Simulation summary

harmonic transition-state theory on rev-vdW-DF2 run on the reaction Si2H6* + Cl* → SiH3SiH2* + HCl* on Si-terminated NiSi2(111) precovered with 8.7 Cl per nm², 1.15 nm² cell (remark: this method missed its lab check on clean surfaces' barriers; the surface itself rearranges; the layer rearranges into a higher form than its reference, and a lower one may exist; the barrier may be too high, as the path starts above the reactants' lowest state; a lower path, on which other bonds change too, may exist) finished: log10 of the forward rate coefficient in s⁻¹ per surface site at 200 °C, for unit coverages of the reactants = -16.3, log10 of the forward rate coefficient in s⁻¹ per surface site at 300 °C, for unit coverages of the reactants = -11.6, log10 of the forward rate coefficient in s⁻¹ per surface site at 400 °C, for unit coverages of the reactants = -8.3, log10 of the site-normalized backward rate constant in s⁻¹ at unit coverages, 300 °C = -6.3
optB88-vdW//rev-vdW-DF2 run on NH₃/NiAl(100) (Al-terminated) (remark: the same calculation in rev-vdW-DF2 missed its lab check on binding energies) finished: Gibbs free energy change on adsorption (harmonic) at 200 °C and 10 Pa = -0.18 eV, Gibbs free energy change on adsorption (harmonic) at 300 °C and 10 Pa = 0.04 eV, Gibbs free energy change on adsorption (harmonic) at 400 °C and 10 Pa = 0.26 eV